We ran PBE0-D3(BJ) on r2SCAN+rVV10 geometries on one H2 molecule in a-Si:H (10% H, H<sub>12</sub>Si<sub>108</sub> cell) (min.-energy site, 1 cell, d(center–nearest atom) = 2.32 Å in pristine glass, min. contact d(H···H) = 2.17 Å) (remark: not checked against measurements; a learned potential made the glass) and found that its E(host + dissolved gas) − E(host) − E(free gas) is -0.13 eV. When SiC(a) → C(a) + Si(a) over the Al/Ni-terminated NiAl(110) facet is calculated with harmonic transition-state theory on rev-vdW-DF2 (remark: this method missed its lab check on barriers), the log10 of the forward rate coefficient in s⁻¹ at 200 °C is 4.4, the log10 of the forward rate coefficient in s⁻¹ at 300 °C is 5.8, the log10 of the forward rate coefficient in s⁻¹ at 400 °C is 6.8 and the log10 of the reverse rate constant in s⁻¹ at 300 °C, per site at unit coverages is 5.8. When the reaction Si2H6(g) → Si2H5* + H* (dissociative adsorption) at the two atoms of one dimer (bare Si and bare Si) on bare Si(001)-(2×1) surface, biaxial strain −1.5% (surface cell area 2.29 nm²) is calculated with transition-state theory on rev-vdW-DF2//r2SCAN+rVV10 (remark: r2SCAN+rVV10 missed its lab check on barriers), the log10(rate/s⁻¹) per free site from the gas at 1 Torr, 400 °C is 3.1, the log10(rate/s⁻¹) per free site from the gas at 1 Torr, 600 °C is 2.7, the log10(rate/s⁻¹) per free site from the gas at 1 Torr, 800 °C is 2.4, the log10(rate/s⁻¹) per free site from the gas at 1 Torr, 1000 °C is 2.3, the log10 of the rate constant in s⁻¹ from the adsorbed state at 400 °C is 9.7 and the log10 of the rate constant in s⁻¹ from the adsorbed state at 600 °C is 10.1. We ran ωB97M-V/SMD//B3LYP-D4 on the third intermediate in the aqueous cleavage of the Si-N bond of Si(NHSiH3)2F-NHSiH3 (a cluster model of silicon nitride) by water (helped by ethylenediamine) (3 further explicit waters, etchant at 1 mol/L, associative path; at this point: adduct) and found that its bond order (Wiberg) of the Si–N linkage to the departing fragment is 0.40, its IAO partial charge of the central Si is 1.77 e, its leaving N atom charge (IAO) is -0.94 e and its Wiberg bond index of the newly formed Si–O bond is 0.69. When the reaction Ir(CH3CH(CH2)CH3)F5* → IrF5* + CH3CH(CH2)CH3* on Al/Ir-terminated IrAl(110) is calculated with r2SCAN+rVV10//rev-vdW-DF2 (remark: the same calculation in rev-vdW-DF2 missed its lab check; a bond is so stretched that an adsorbate may be little more than its pieces; the barrier may be far too high, as the path may not begin at the reactant's lowest pose; only an estimate, as no saddle converged), the activation energy from the adsorbed reactant is 0.77 eV. When O substituting for N in a stack of amorphous ZrO<sub>2</sub> sandwiched between TiN(001) electrodes, with 5.2 nm⁻² of excess O (interface 1, electrode-side interfacial plane, coordination 5 Ti, 8.6×10^13 cm^-2) is calculated with LAK (remark: one site in one model; not checked against measurements), the E^f at E<sub>F</sub> of the metal electrode, vs. O<sub>2</sub> and N<sub>2</sub> molecules is -2.69 eV. We ran r2SCAN with HSE06 band edges on P incorporated on the Y sublattice in rhombohedral YOF (dopant-favourable growth limit, (Δμ_P, Δμ_Y) = (0, -3.99) eV with respect to the elements) (remark: not checked against measurements) and found that its energy of formation for net charge +2 with the electron chemical potential at the VBM is -4.88 eV, its energy of formation for net charge 0 with the electron chemical potential at the VBM is 3.24 eV and its E<sub>form</sub> (E<sub>F</sub> at midgap) is 1.76 eV. We ran r2SCAN on r2SCAN+rVV10 geometries on the adsorbed product of the step N-Zr(C5H5)(NMe2)2* + NH3 → N-Zr(C5H5)(NH2)(NMe2)* + HNMe2 (earlier: ZrCp(NMe2)3 binds at N-H and loses NMe2 as HNMe2) on β-Si3N4(0001) with 6.0 NH2 and 6.0 NH per nm² (coverage 0.67 per nm²) (remark: the product may have lower forms) and found that its adsorption-induced vacuum level shift ΔE<sub>vac</sub> (relative to the surface without adsorbate) is 0.23 eV. When an O vacancy holding one H (charge 0; as H on metal; the missing O was bonded to 3 Ga; nearest metals Ga at 1.2 Å, Ga at 1.8 Å, Ga at 2.5 Å, Ga at 3.1 Å and Ga at 3.2 Å) in amorphous Ga2O3 is calculated with LAK on r2SCAN geometries (remark: not checked against measurements; a learned potential made the glass; this form is never the stable one in HSE06), the standard deviation of the full EPR spectrum due to In, Ga and H hyperfine splittings is 97.0 mT, the rms width of the whole ESR spectrum from In, Ga and H hyperfine coupling with the dominant nucleus omitted is 14.5 mT and the spin participation ratio (as a fraction of a cell of about 180 atoms) is 0.034. When the Ruddlesden-Popper phase Ba<sub>4</sub>Hf<sub>3</sub>O<sub>10</sub> (unstressed I4/mmm structure) is calculated with GGA-PBEsol (remark: not checked against measurements; its symmetry isn't settled), the softest optical mode frequency at Γ (34 atoms per cell, LO-TO splitting not included) is 22 1/cm and the maximum optical phonon frequency at Γ (34-atom cell, LO–TO splitting neglected) is 813 1/cm. When amorphous indium gallium zinc oxide (In:Ga:Zn = 2:3:1 in atomic ratio) with interstitial hydrogen (174-atom cell, configuration 2) is calculated with HSE06 (relaxed in HSE06) (remark: a learned potential made the glass; not checked against measurements; the RPA puts such levels lower in energy), the (+1/-1) transition level below the conduction band minimum (most stable site for each charge state, hydride only for charge -1) is -0.84 eV and the energy of the conduction band minimum relative to the (+1/-1) transition level, between each charge state's most favourable site is -0.51 eV. We ran r²SCAN on a Ge dangling bond (backed by three O) with added F near the interface of nitrided GeO2 on Ge(001) (5.1 Å into the a-GeO<sub>2</sub> from interface 1) (remark: one site in one model; shallow levels aren't counted; a lower structure may be missing) and found that its charge state stable for all Fermi levels in the Ge band gap is 0.00 e. We ran r2SCAN + transition-state theory with r2SCAN vibrations on the Al vacancy on Al/Y-terminated D019 Al3Y(0001) (without surface reconstruction) (remark: this method missed its lab check on pure metals' adatoms; this ideal face wouldn't be stable in equilibrium) and found that its log10 of the single-defect diffusivity in cm² s⁻¹ at 300 °C is -8.7, its log10 of the surface diffusion coefficient for mass transport times layer thickness, δD_s in cm³/s, at 100 °C for the stoichiometric crystal is -25.5, its log10 of the surface diffusion coefficient for mass transport times layer thickness, δD_s in cm³/s, at 300 °C for the stoichiometric crystal is -19.8 and its log10 of the surface diffusion coefficient for mass transport times layer thickness, δD_s in cm³/s, at 400 °C for the stoichiometric crystal is -18.3. When gaseous FeI2⁺ (sextet, cation of: iron diiodide) is calculated with r2SCAN-D4//ωB97X-D3(BJ) (remark: the quartet is spin-contaminated, so the true gap may differ much; a ground state's spin is unsure), the change in electronic energy from sextet to quartet is 0.75 eV. We ran transition-state theory on rev-vdW-DF2 on r2SCAN+rVV10 geometries on one CO2 molecule in amorphous SiO2 (remark: not checked against measurements; a learned potential made the glass; uncertain by an order of magnitude or more; a real film may be far more permeable) and found that its log₁₀[P/(mol m⁻¹ s⁻¹ Pa⁻¹)] for the dilute gas at 200 °C, 5-cell median is -24.7, its log₁₀[P/(mol m⁻¹ s⁻¹ Pa⁻¹)] for the dilute gas at 400 °C, 5-cell median is -22.1 and its log₁₀[P/(mol m⁻¹ s⁻¹ Pa⁻¹)] for the dilute gas at 900 °C, 5-cell median is -19.2. When (cyclopentadienyl)trimethoxohafnium adsorbed on a full inhibitor layer of (dimethylamino)trimethylsilane (bound by SiMe3(NMe2) → SiC5H14N* + ½ H2; 2.0 per nm²) on bare W(110) surface (1.48 nm² slab cell, gas phase at 10 Pa) is calculated with transition-state theory on rev-vdW-DF2//r2SCAN+rVV10 (remark: not checked against measurements; with estimated vibrations), the log₁₀ of the equilibrium fractional surface coverage of the undissociated molecule at 250 °C, reactions excluded is -9.6.